hydrogenated a-SiC containing 42 atom % H (Si₄₀C₄₄H₆₀ supercell), reaction Si-C + HCl → Si-Cl + H-C of one molecule with one Si-C bond, at one 1.89 Å bond picked for a low product, with the attacked Si bonded to 4 C, and the leaving C to 1 H and 3 Si at angles of 84°, 113° and 116° to the bond, at the transition state by r²SCAN+rVV10 (remark: the glass is a bond-switching model) => imaginary frequency ν‡ with the rest of the glass network frozen 641 1/cm, distance between the attacked Si and the leaving C 2.17 Å, Si–Cl distance (attacked atom to the molecule's Cl) 3.04 Å, separation between the incoming molecule's Cl and the transferred H 1.74 Å, internuclear distance r from the migrating H to the leaving-group C 1.31 Å